When triclinic Fe3TiSb2(PO4)6 (space group P1) is calculated with HSE06, the computed band gap is 1.01 eV.
We ran HSE06 on Am2Hf2O7 pyrochlore and found that its computed band gap is 2.97 eV.